DFT results

Q: What does PBEsol give for CsInRuH6 (P312, #149)?
A: The elastic constant C11 is 87.87 GPa, the elastic constant C12 is 47.42 GPa, the elastic constant C13 is 10.08 GPa, the elastic constant C33 is 59.48 GPa and the elastic constant C44 is -3.44 GPa.

Q: What does PET-MAD-S 1.6 (machine-learned potential) give for RbClF2 (R-3m, #166)?
A: The elastic constant C11 is 27.79 GPa, the elastic constant C12 is 14.58 GPa, the elastic constant C13 is 13.52 GPa, the elastic constant C33 is 20.38 GPa and the elastic constant C44 is -1.30 GPa.

Q: What does MACE-MPA-0 (machine-learned potential) give for TaRh2In (Fm-3m, #225) (remark: doubtful: the cell is unstable against strain in DFT)?
A: The elastic constant C11 is 114.5 GPa, the elastic constant C12 is 192.7 GPa and the elastic constant C44 is 93.89 GPa.

Task: estimate the LDA result for CaIn3 (Fm-3m).
Answer: elastic constant C11 40.02 GPa, elastic constant C12 48.83 GPa and elastic constant C44 11.44 GPa

Q: What does PET-OMat-S (machine-learned potential) give for Ti3Mo2Cu (P4/mmm)?
A: The elastic constant C11 is 200.3 GPa, the elastic constant C12 is 132.3 GPa, the elastic constant C13 is 103.8 GPa, the elastic constant C33 is 209.8 GPa and the elastic constant C44 is -0.13 GPa.

Q: What does MACE-MPA-0 (machine-learned potential) give for TiPdNiGa (F-43m, #216)?
A: The elastic constant C11 is 142.2 GPa, the elastic constant C12 is 150.7 GPa and the elastic constant C44 is 62.93 GPa.

Q: What does PBEsol give for TaBiO5 (P4/n, #85) (remark: doubtful: the cell is unstable against strain in DFT)?
A: The elastic constant C11 is 29.27 GPa, the elastic constant C12 is 76.39 GPa, the elastic constant C13 is 39.97 GPa, the elastic constant C33 is 309.1 GPa and the elastic constant C44 is -24.79 GPa.

Task: estimate the PBEsol result for SrAg2Te2 (P-3m1, #164) (remark: doubtful: the cell is unstable against strain in DFT).
Answer: elastic constant C11 71.02 GPa, elastic constant C12 38.81 GPa, elastic constant C13 34.10 GPa, elastic constant C33 68.84 GPa and elastic constant C44 -18.94 GPa

Task: estimate the PET-MAD-S 1.6 (machine-learned potential) result for NaAuF2 (P63/mmc).
Answer: elastic constant C11 88.42 GPa, elastic constant C12 50.81 GPa, elastic constant C13 62.45 GPa, elastic constant C33 154.4 GPa and elastic constant C44 -24.20 GPa

Task: estimate the PET-OMAD-S (machine-learned potential) result for TaPd2 (I4/mmm, #139).
Answer: elastic constant C11 233.2 GPa, elastic constant C12 253.9 GPa, elastic constant C13 143.6 GPa, elastic constant C33 362.4 GPa and elastic constant C44 84.60 GPa

Q: What does PBEsol give for KBrCl2 (P63/mmc, #194)?
A: The elastic constant C11 is 11.48 GPa, the elastic constant C12 is 7.65 GPa, the elastic constant C13 is 9.78 GPa, the elastic constant C33 is 23.89 GPa and the elastic constant C44 is 0.20 GPa.

Q: What does PBEsol give for MgZr2In (Fm-3m, #225) (remark: doubtful: the cell is unstable against strain in DFT)?
A: The elastic constant C11 is 80.45 GPa, the elastic constant C12 is 98.60 GPa and the elastic constant C44 is 67.58 GPa.

Q: What does PBEsol give for AgIn2AlF6 (Fm-3m)?
A: The elastic constant C11 is 84.43 GPa, the elastic constant C12 is 49.83 GPa and the highest zone-centre vibration of the computed cell is 561.1 cm⁻¹.

Task: estimate the PBEsol result for tetragonal scheelite lutetium niobate (remark: doubtful: the cell is unstable against strain in DFT).
Answer: elastic constant C11 281.9 GPa, elastic constant C12 130.9 GPa, elastic constant C13 73.06 GPa, elastic constant C33 229.7 GPa and elastic constant C44 32.99 GPa

Task: estimate the SevenNet-0+D3(BJ) (machine-learned potential) result for CdZn3GeO6 (R3m, #160) (remark: doubtful: the cell is unstable against strain in DFT).
Answer: elastic constant C11 128.6 GPa, elastic constant C12 162.8 GPa, elastic constant C13 111.6 GPa, elastic constant C33 256.7 GPa and elastic constant C44 24.99 GPa

Q: What does LDA give for Ir2CuPt (Fm-3m, #225) (remark: doubtful: the cell is unstable against strain in DFT)?
A: The elastic constant C11 is 169.1 GPa, the elastic constant C12 is 379.6 GPa and the elastic constant C44 is 116.5 GPa.